We ran ωB97M-V/SMD//B3LYP-D4 on the aqueous cleavage of the Si-P bond of SiH2(OH)-PH2 (a cluster model of phosphorus-doped silicon) by HF with H3O⁺ (3 further explicit waters, etchant at 1 mol/L, its parts already together, associative path) (remark: this method missed its lab check; no saddle was found, so a constrained structure stands in for it) and found that its ΔE‡_elec (separated reactants → TS3, Si–O bond formation) is -47.0 kJ/mol.
When the ionizing electron–Pt(CO)3 collision producing Pt(CO)2 + CO⁺ + 2e in the gas phase is calculated with CCSD(T)//ωB97X-D3(BJ) (remark: not checked against measurements), the minimum energy thermochemically required for the reaction at 0 K is 14.78 eV.
When an Ag substitutional on Hf in HfZrO4 (space group No. 7) (polar orthorhombic phase, Hf and Zr in alternate (001) planes, charge -2, spin 1/2, about C1 symmetry, nucleus: O with 2 Zr at 2.12 to 2.19 Å, 1 Hf at 2.19 Å and 1 Ag at 2.21 Å, 2.21 Å from the atom with the most spin) is calculated with DD-PBE0 on HSE06 geometries (remark: the sign means little, as η is near 1), the oxygen-17 quadrupole coupling constant (QCC) is 1.31 MHz.
When one impact of a neutral 8 eV He atom on bare W(100) (incident along the normal, on a line that passes 1.87 Å from W at the top and 0.60 Å from W 1.5 Å below the top, slab at 0 K, depths below the host's highest atom, negative above it) is calculated with r2SCAN molecular dynamics (remark: one trajectory, not a mean), the potential energy gained by the system at time 21.7 fs is 6.69 eV, the potential energy gained by the system at time 27.3 fs is 4.96 eV, the potential energy gained by the system at time 37.7 fs is 2.90 eV, the potential energy gained by the system at time 45.8 fs is 1.14 eV, the potential energy gained by the system at time 49.5 fs is 0.67 eV and the potential energy gained by the system at time 56.5 fs is 0.44 eV.
When a N–Si defect pair (N(O)–Si(Y)) in cubic Y2O3 (charge -2, C1 symmetry, atom: the defect's Si, with 1 N, 2 O and 3 Y as neighbours) is calculated with r2SCAN meta-GGA, the ωE (stiffest axis, all other atoms clamped) is 568 cm^-1, the Einstein-oscillator wavenumber ν̃_E for one atom vibrating along its second-stiffest axis in an otherwise rigid lattice is 482 cm^-1 and the ν̃_E (softest axis, all other atoms fixed) is 440 cm^-1.
We ran r2SCAN meta-GGA on densified a-SiO2 with one extra Co atom (charge 0, mean over cells' lowest sites) (remark: not checked against measurements; the glass is a bond-switching model) and found that its dissolution energy relative to bulk Co is 3.07 eV and its formation energy with μ_Co set to the energy of an isolated Co atom is -1.56 eV.
We ran harmonic transition-state theory on RPBE//rev-vdW-DF2 on the elementary step Ir(CH2CCH2)(CO)3* → Ir(CO)3* + CH2CCH2* over Ir(111) in the presence of 6.2 preadsorbed CH3C species per nm² (1.61 nm² cell) (remark: an adsorbed state may be short-lived) and found that its log10 of the forward rate constant in s⁻¹ at 200 °C is 9.6, its log10 of the forward rate constant in s⁻¹ at 300 °C is 10.2 and its log10 of the forward rate constant in s⁻¹ at 400 °C is 10.6.
When a C atom (bonded to 3 H and C; one of 2 alike) of intact adsorbed iPrOH on amorphous Al2O3 with 7.2 OH per nm² (coverage 0.90 per nm²) is calculated with HSE06 ΔSCF on r2SCAN+rVV10 geometries (remark: not checked against measurements; one small patch, and a learned potential made the glass; the surface is metastable, as it has a lower form), the C 1s CLS referenced to C bonded to 3 H and C in the free iPrOH molecule, mean of 2 such atoms is 0.08 eV.
When the rearranged defect that started as O on the Li site in LiAl (space group No. 227) is calculated with r2SCAN meta-GGA (remark: a host atom left its site as it relaxed), the ΔV_rel, 256-site supercell is 5.4 Å^3, the shortest defect–Al distance is 1.80 Å and the displacement of the O defect atom from its original site is 2.31 Å.
We ran r2SCAN+rVV10//rev-vdW-DF2 on the reaction 5/2 HfSi(s) + SiHCl3(g) → 7/4 HfSi2(s) + 3/4 HfCl4(g) + 1/2 H2(g) (remark: this method missed its lab check, putting depositions too far uphill) and found that its ZPE-uncorrected reaction energy (electronic energies only) is -0.71 eV, its Gibbs free energy change at 200 °C for gaseous reactants and products each at 1 bar is -0.92 eV, its Gibbs free energy change at 300 °C for gaseous reactants and products each at 1 bar is -0.95 eV and its Gibbs free energy change at 400 °C for gaseous reactants and products each at 1 bar is -0.99 eV.
We ran r2SCAN-D4/SMD//B3LYP-D4 on the aqueous cleavage of the Si-N bond of Si(OH)3-NHSiH3 (a cluster model of silicon nitride) by water (helped by HF) (3 further explicit waters, etchant at 1 mol/L, associative path) (remark: this method missed its lab check; another of the molecules may react from a side branch more easily; ωB97M-V's Si-N barriers are far below those from measured etch rates) and found that its ΔG‡ at 25 °C (maximum rise in G from the reactants or any prior minimum) is 43.7 kJ/mol and its base-10 logarithm of the per-bond Eyring rate in s⁻¹ at 25 °C and an etchant concentration of 1 mol L⁻¹ is 5.1.
We ran ωB97M-V//r2SCAN+rVV10 on the ligand transfer F* + CF3COOH → CF3COO* + HF, which hands CF3COO to a top Hf atom (originally bonded to 5 F and 3 O) on fluorinated m-HfO2(-111), F areal density 18.3 × 10¹⁴ cm⁻² (1.31 nm² cell) (remark: not checked against measurements; the starting site has a lower form; the surface is metastable, as it has a lower form) and found that its ΔE_ads before reaction (negative if bound) is -1.21 eV.
When an O atom (neighbours Zn at 1.96 Å (which has 4 O), Zn at 1.96 Å (4 O), Zn at 2.01 Å (4 O), Zn at 2.02 Å (4 O)) in amorphous GaZnO_x (Ga/Zn = 1/5) (defect-free, quenched sample 7) is calculated with r2SCAN meta-GGA (remark: not checked against measurements; a learned potential made the glass), the O 1s XPS binding energy shift (initial-state approximation) referenced to the mean of all O sites in the defect-free film is -0.46 eV.
We ran r2SCAN ΔSCF on r2SCAN+rVV10 geometries on a Si atom (in a molecule with no bond to the surface; bonded to 3 H and N) of intact adsorbed SiH3(NMe2) on α-cristobalite SiO2 (101) with silanol number αOH = 4.9 nm⁻² (single silanols) (coverage 0.61 per nm²) (remark: not checked against measurements) and found that its core-level Si 2p3/2 binding-energy shift (relative to Si bonded to 3 H and N in gaseous SiH3(NMe2)) is 0.14 eV, its initial-state part of the Si 2p3/2 shift (relative to Si bonded to 3 H and N in gaseous SiH3(NMe2)) is 0.83 eV and its final-state (screening) part of the Si 2p3/2 shift (relative to Si bonded to 3 H and N in gaseous SiH3(NMe2)) is -0.69 eV.
We ran PBEsol on r2SCAN geometries on a single Sn interstitial in amorphous SiO2 containing one OH group for every six Si atoms (charge +2, Fermi level at mid-gap, mean over cells' lowest sites) (remark: not checked against measurements; the glass is a bond-switching model) and found that its dissolution energy relative to bulk Sn is 2.02 eV and its formation energy with μ_Sn set to the energy of an isolated Sn atom is -1.54 eV.
When the third transition state in the aqueous oxidation of the Ga-As bond of Ga(OH)2(H2O)-AsH2 (a cluster model of GaAs) by Br2 (3 further explicit waters, etchant at 1 mol/L, multistep oxidation; at this point: Ga-Br forms, Ga-As breaks and As-Br breaks) is calculated with ωB97M-V/SMD//B3LYP-D4, the Ga–As(leaving group) Wiberg bond index is 0.44 and the bond order (Wiberg) of the nascent Ga–Br bond is 0.33.
We ran r2SCAN meta-GGA on an In atom (neighbours O at 2.10, 2.16, 2.16, 2.21, 2.22 and 2.35 Å; nearest metal In at 2.95 Å; 2.31 Å from the defect) at an O vacancy (charge +2; the missing O was bonded to 4 In; nearest metals In at 2.3 Å, In at 2.7 Å, In at 2.7 Å, In at 2.9 Å and In at 3.5 Å) in amorphous InZnO_x (In/Zn = 5/1) (remark: such values missed their lab check, which had only other elements; a learned potential made the glass; includes a lasting rearrangement of the glass) and found that its ¹¹⁵In NMR quadrupolar coupling parameter C_Q is 210 MHz and its asymmetry parameter η of the electric field gradient tensor is 0.69.
When an O atom (bonded to 1 In, 2 Ga and 1 Zn; 3.34 Å from the defect) at two interstitial H from a split H2 (charge 0; as one H on metal and a hydroxyl; the metals nearest to either H are Zn at 1.7 Å, Zn at 1.8 Å, Zn at 2.2 Å, In at 2.6 Å and In at 2.8 Å) in amorphous InGaZnO_x (In/Ga/Zn molar ratio 2/1/3) is calculated with r2SCAN meta-GGA (remark: not checked against measurements; a learned potential made the glass; with the core hole its sign may differ), the O 1s XPS binding energy shift (initial-state approximation) referenced to the mean of all O sites in the defect-free film is 0.49 eV and the initial-state O 1s core-level binding energy shift relative to the same atom in the defect-free structure is 0.05 eV.
When Al0.67Sc0.33N (wurtzite), Mg content 2.08% and Si content 2.08% of cation sites (stress-free, one quasi-random Al30Sc16SiMgN48 cell, single domain) is calculated with DFT-LDA (remark: the same calculation in r2SCAN+rVV10 missed its lab check), the d33 is 32.8 pm/V, the d31 is -11.6 pm/V, the d15 is -2.6 pm/V and the d33,f (clamped film, along c) is 15.27 pm/V.
When a Be substitutional on Hf in hafnon (HfSiO4) is calculated with r2SCAN with HSE06 band edges (remark: a further charge may be stable), the max. stable charge state q is 2 e and the lowest value of q among the stable charge states is -2 e.
When an O atom (bonded to 3 Ga at 1.86 to 1.91 Å) in amorphous Ga-Zn oxide (Ga:Zn = 2:1) (defect-free, quenched sample 7) is calculated with LAK on r2SCAN geometries (remark: such values missed their lab check; a learned potential made the glass), the ¹⁷O quadrupole coupling constant (C_Q) is 4.63 MHz.
When TiI4* on Si-terminated C54-TiSi2(111) with 3.7 preadsorbed N(CH3)2* per nm² (1.36 nm² cell) is calculated with optB88-vdW//rev-vdW-DF2 (remark: the same calculation in rev-vdW-DF2 missed its lab check on clean surfaces), the adsorption energy (negative values indicate binding) is -1.02 eV.
We ran r2SCAN ΔSCF on r2SCAN+rVV10 geometries on a C atom (bonded to 3 H and N; one of 4 alike) of intact adsorbed SiMe2(NMe2)2 on bare InP (110) substrate (coverage 0.68 per nm²) (remark: its lab check passed, but had no case like this) and found that its C 1s core-level binding energy (CLBE, from the surface's pre-adsorption vacuum level, aligned to one measured peak) is 290.89 eV.
When an ordered monolayer of the amine C10H6F17N (R-NH2 → RNH2*, R = 1H,1H,2H,2H-perfluorodecyl) on pristine (110) surface of rutile TiO2 (2.09 molecules per nm², 2 per cell) is calculated with r2SCAN+rVV10 on rev-vdW-DF2 geometries (remark: not checked against measurements; sensitive to the slab's thickness), the average reaction energy per adsorbate (uncoated surface and gas as reference, negative = favourable) is -2.33 eV.
We ran r2SCAN with semicore states on an O atom (bonded to 2 In, 1 Ga and 1 Zn at 1.96 to 2.28 Å) in amorphous InGaZnO_x (In/Ga/Zn molar ratio 3/1/1) (defect-free, quenched sample 8) (remark: such values missed their lab check; a learned potential made the glass) and found that its ¹⁷O quadrupole coupling constant (C_Q) is -1.27 MHz.
We ran DFT-LDA on sphalerite-structure Al0.67Sc0.33N:(Ca,Ti) with 4.17 at.% Ca and 4.17 at.% Ti relative to all cations (stress-free, one quasi-random Al28Sc16Ti2Ca2N48 cell) (remark: not checked against measurements) and found that its energy referenced to the wurtzite polymorph is 122.1 meV per formula unit.
When cubic ZnS (F-43m) with Al on 3.12% of the Zn sites (8.0×10²⁰ cm⁻³) (periodic array of neutral dopants, at the undoped r2SCAN lattice, no spin-orbit coupling) is calculated with HSE06 on r2SCAN geometries (remark: this method missed its lab check; the Fermi level is uncertain; the sampled k-points may miss some valleys), the Fermi energy measured from the top of the valence band is 4.331 eV and the upward shift of the absorption onset energy is 1.075 eV.
When a Zn atom (bonded to 4 O; 3.28 Å from the defect) at an O vacancy holding two H (charge 0; as two H on metals; the missing O was bonded to 2 In, 1 Ga and 1 Zn; nearest metals In at 2.0 Å, Ga at 2.3 Å, Zn at 2.6 Å, In at 2.6 Å and Zn at 3.5 Å) in low-density amorphous InGaZnO4 (4.75 g/cm³) is calculated with LAK on r2SCAN geometries (remark: such values missed their lab check; a learned potential made the glass; includes a lasting rearrangement of the glass), the ⁶⁷Zn C_Q is -18.3 MHz.
When the gas-phase ion-pair formation e⁻ + SnH3(hmds) → SnH3⁻ + hmds⁺ (rearranged) + e⁻ (hmds: bis(trimethylsilyl)amido) is calculated with r2SCAN-D4//ωB97X-D3(BJ) (remark: not checked against measurements), the minimum energy thermochemically required for the reaction at 0 K is 7.04 eV.
We ran HSE06 on r2SCAN geometries on an O atom (bonded to 1 In and 2 Ga; 3.35 Å from the defect) at an O vacancy (charge 0; the missing O was bonded to 2 In and 1 Ga; nearest metals Ga at 1.7 Å, In at 1.9 Å, In at 2.4 Å, In at 3.0 Å and Ga at 3.1 Å) in amorphous InGaO_x (In/Ga = 2/1) (remark: such values missed their lab check; a learned potential made the glass) and found that its ¹⁷O quadrupole coupling constant (C_Q) is 5.25 MHz.
When the reaction Hf(NH2)(Cp)* + H* → Hf(NH2)* + CpH* on Hf/N-terminated HfN(100) is calculated with harmonic transition-state theory on rev-vdW-DF2 (remark: this method missed its lab check on barriers; close to its periodic image, so may depend on the cell's size; a lower minimum lies just before the saddle; only an estimate, as no saddle converged), the base-10 logarithm of the per-site forward rate constant in s⁻¹ at 200 °C and unit coverages is -10.4, the base-10 logarithm of the per-site forward rate constant in s⁻¹ at 300 °C and unit coverages is -6.4 and the base-10 logarithm of the per-site forward rate constant in s⁻¹ at 400 °C and unit coverages is -3.6.
When a Pd substitutional on Mg in periclase (MgO) (charge +1, spin 1/2, about D4h symmetry, nucleus: O with 5 Mg at 2.05 to 2.11 Å and 1 Pd at 2.21 Å, 2.21 Å from the atom with the most spin, mean of 2 alike) is calculated with HSE06 hybrid DFT, the site-projected net spin of p character (PAW sphere) is 0.128 electrons.